Calculated properties

ωB97M(2)//PBE0-D3(BJ) predicts that the gas-phase reaction AsH2(NiPr2) → AsH2 + NiPr2 (remark: not checked against measurements) has a BDE at 298 K of 221.7 kJ/mol.
HSE06 gives a Ga dangling bond (backed by three N) with added Cl near the interface of Al2SiO5 on GaN(0001) (distance from interface 1 0.8 Å, within GaN, (0001) Ga-face in contact with Al₂SiO₅) (remark: one site in one model; a metastable level; a lower structure may be missing; the passivant also bonds to other atoms; includes a wider rearrangement of the stack; this method missed its lab check) a +2/+1 CTL relative to the GaN VBM of 1.08 eV and a +1/0 CTL relative to the GaN VBM of 0.12 eV.
r2SCAN predicts that Pca2_1 HfO₂:Sn with 6.25% Sn on the cation sublattice and 3.12% uncompensated O vacancies on the O sublattice (no applied stress, one quasirandom Hf₃₀Sn₂O₆₂ supercell, single-domain homogeneous reversal, Pbcm-mediated, O crossing from one side of the cation planes to the other) (remark: not checked against measurements) has a switching barrier Eb of 156.5 meV per formula unit, a reaction energy of polarization switching, E_final − E_initial, without dopant rearrangement of 0.0 meV per formula unit and a spontaneous polarisation along c, taken as half the switched charge of 68.4 μC/cm².
PBEsol on r2SCAN geometries predicts that an extra Zn atom in amorphous sp²-bonded BN (Fermi level at mid-gap) (remark: not checked against measurements; the glass is a bond-switching model; no lower charge was tried) has a stable charge state q of 0.00 e.
r2SCAN+rVV10//rev-vdW-DF2 gives *SiH₃SiH₂ → *SiH₃ + *SiH₂ on the Si-terminated (112) facet of tetragonal-phase MoSi₂ (remark: not checked against measurements) a ΔEr (each adsorbed species calculated separately) of -0.58 eV.
r2SCAN+rVV10 gives single K adatom on a free-standing pristine 1H-MoS₂ monolayer (as adsorbed, periodic sheet model with 81 atoms) (remark: the spin state depends on the k-mesh) an absolute HOMO level on the vacuum scale, atom side of -3.37 eV and an absolute LUMO level on the vacuum scale, atom side of -3.30 eV.
RPBE predicts that diffusion of the W vacancy along the coincidence interface of tetragonal WSi2(110) with N-terminated TiN(111) (near-coincidence 4:9 cell, rotated through 0.2°, TiN layer under 1.2% and 0.4% in-plane strain) (remark: the same calculation in r2SCAN missed its lab check; an idealized interface) has a defect segregation energy with respect to bulk WSi₂ (negative = bound) of -2.49 eV.
r2SCAN-D4//ωB97X-D3(BJ) gives gas-phase dissociative attachment (e + Ru(PF₃)₄ → PF₃⁻ + Ru(PF₃)₃) (remark: not checked against measurements; a ground state's spin is unsure) a thermodynamic threshold energy at 0 K of 2.10 eV.
r2SCAN predicts that an O atom (bonded to 3 In; 3.03 Å from the defect) at an O vacancy holding two H (charge 0; as two H on metals; the missing O was bonded to 4 In; nearest metals In at 2.0 Å, In at 2.2 Å, In at 2.3 Å, In at 2.6 Å and In at 3.7 Å) in a-In₂O₃ (remark: not checked against measurements; a learned potential made the glass; with the core hole its sign may differ) has an initial-state ΔBE(O 1s) vs. the O mean in the defect-free film of 0.09 eV and a defect-induced initial-state shift in the O 1s binding energy of the same atom of 0.10 eV.
r2SCAN predicts that Ru at the coincidence interface of Cu(111) with Ru(0001) (substituting on the most compressed Cu site, one solute atom per 0.72 nm², matched at 13:12 surface cells, rotated by 16.1°, Ru strained by -2.7% and -2.7%) (remark: not checked against measurements; an idealized interface, with no sites tried inside the Ru) has an energy change on moving the solute from a substitutional site in bulk Cu to the segregation site of 0.10 eV.
ωB97M-V//ωB97X-D3(BJ) gives gaseous WF5(NCO) (name: pentafluoro(isocyanato)tungsten) a W 5d character of the excess-electron orbital in the relaxed anion of 64 %, a F 2p character of the excess-electron orbital in the relaxed anion of 20 %, a proportion of the added electron's orbital lying outside the occupied shells of the free atoms at the optimized anion geometry of 5 % and an excess-electron orbital RMS radius (optimised anion) of 1.6 Å.
LAK + Landauer transport predicts that the Σ9 (771)/(-5-57) asymmetrical [1-10] tilt grain boundary in fcc iridium (remark: the same calculation in r2SCAN missed its lab check) has a resistance-area product of 0.628 fΩ m², an average electron reflection coefficient, incident from the (771) grain of 55.7 %, an average electron reflection coefficient, incident from the (-5-57) grain of 53.8 % and an area-normalized Landauer conductance of 0.8721 ×10¹⁵ S/m².
rev-vdW-DF2 predicts that MoO₂(NH₂)Cl on Mo/N-terminated β-Mo₂N(001) has a shortest bond from adsorbate Mo to surface Mo of 2.69 Å, a nearest surface Mo distance from adsorbate Cl of 2.48 Å, a nearest surface Mo distance from adsorbate N of 2.16 Å, a nearest surface Mo distance from adsorbate O of 1.99 Å, a Mo–Cl bond length in the adsorbate of 2.52 Å and a Mo–N bond length in the adsorbate of 2.17 Å.
r2SCAN+rVV10//rev-vdW-DF2 gives Al(Me-amd)Cl2 adsorbed on Al-terminated RuAl(100) (Me-amd: N,N'-dimethylacetamidinate) (remark: the same calculation in rev-vdW-DF2 missed its lab check) a ΔE_ads (negative for stable adsorption) of -2.46 eV and a formation energy referenced to solid Al and gas-phase CH₄, NH₃, HCl and H₂ of -1.07 eV.
optB88-vdW//rev-vdW-DF2 predicts that HCOOH(a) → HCOO(a) + H(a) on the Rh(111) facet (remark: the same calculation in rev-vdW-DF2 missed its lab check) has a barrier height from the adsorbed reactant to the transition state of 0.41 eV and an ETS − E(gas-phase reactant) of -0.36 eV.
r2SCAN predicts that NaZn₄Sb₃ [P6₃/mmc] (r2SCAN-relaxed structure) (remark: its Fermi surface is small, so slight doping could change this greatly; it has a gap, or nearly one, in some functional, so may be no metal) has a ρλ along the a axis at constant λ of 285 ×10⁻¹⁶ Ω m², a ρλ along the c axis at constant λ of 1430 ×10⁻¹⁶ Ω m² and a resistivity-mean free path product ρλ in the constant-λ approximation (from the orientationally averaged conductivity) of 388 ×10⁻¹⁶ Ω m².